| crystal | space group | system | functional | result | measured |
|---|---|---|---|---|---|
| B2 CoFe | Pm-3m | -2.4% biaxial strain in the (110) plane | MEAM (force field) | min. optical phonon freq. at Γ (imag. as negative) 275.6 1/cm | - |
| Pd3 Zn1 | Pm-3m | (001) biaxial strain, ε = -0.75% | PBEsol | min. optical phonon freq. at Γ (imag. as negative) 139.5 1/cm | - |
| Cu2 Sr1 | Fd-3m | - | PBEsol | min. optical phonon freq. at Γ (imag. as negative) -31.54 1/cm | - |
| LuTlSSe | P-6m2 | - | SevenNet-l3i5 (machine-learned potential) | min. optical phonon freq. at Γ (imag. as negative) 26.48 1/cm | - |
| Mo3Ru2Cu | P4/mmm | - | PBEsol | min. optical phonon freq. at Γ (imag. as negative) 93.57 1/cm; basal-plane resistivity due to electron-phonon scattering at room temperature 14.60 μΩ cm; phonon-limited resistivity along the c axis at room temperature 32.26 μΩ cm; λep 0.814; conduction-electron mean free path at room temperature 3.918 nm | - |
| In1 Ru3 Ta2 | P4/mmm | - | PET-MAD-S 1.6 (machine-learned potential) | min. optical phonon freq. at Γ (imag. as negative) 71.47 1/cm | - |
| Pd2 Sc1 Zn3 | P4mm | - | r²SCAN | min. optical phonon freq. at Γ (imag. as negative) 85.99 1/cm | - |
| Ag2 Al1 | P2_1/m | - | PBEsol | min. optical phonon freq. at Γ (imag. as negative) 61.98 1/cm | - |
| Bi1 In2 S6 Sb1 | Pmn2_1 | (100) biaxial strain, ε = +1.5% | r²SCAN | min. optical phonon freq. at Γ (imag. as negative) 21.80 1/cm | - |
| ReB2-type ruthenium diboride | P6_3/mmc | +1% [0001] uniaxial strain | PBEsol | min. optical phonon freq. at Γ (imag. as negative) 177.6 1/cm | - |
| platinum digermanide (PtGe2) | Pnnm | (001) biaxial strain, ε = +1% | PET-OMAD-S (machine-learned potential) | min. optical phonon freq. at Γ (imag. as negative) 68.77 1/cm | - |
| Nb1 Pt3 | Pm-3m | - | WC | min. optical phonon freq. at Γ (imag. as negative) 104.8 1/cm | - |
| C3 Ti2 W2 | Imm2 | - | PBEsol | min. optical phonon freq. at Γ (imag. as negative) 108.7 1/cm; λep 0.474; conduction-electron mean free path at room temperature 4.338 nm | - |
| γ′-tetracobalt nitride | - | - | SevenNet-l3i5 (machine-learned potential) | min. optical phonon freq. at Γ (imag. as negative) 90.12 1/cm | - |
| RbAlSe2 | I4/mcm | - | PBEsol | min. optical phonon freq. at Γ (imag. as negative) 57.12 1/cm; mean electronic dielectric constant ε∞ 4.926; isotropic average of the lattice thermal conductivity tensor at room temperature 2.364 W/(m K); lattice contribution to the thermal conductivity normal to the c axis at room temperature 1.029 W/(m K); κL,c(300 K) 5.034 W/(m K); orientation-averaged phonon thermal conductivity at room temperature for isotopically pure material 2.393 W/(m K) | - |
| potassium cyanide (KCN) | Pmmn | applied [001]–[100] shear of +2.25% | PBEsol | min. optical phonon freq. at Γ (imag. as negative) 54.86 1/cm; mean electronic dielectric constant ε∞ 2.114; n∞ (orientational average) 1.454 | unstrained KCN (Fm-3m): refractive index 1.41 (single crystal, at 589 nm, 298 K) |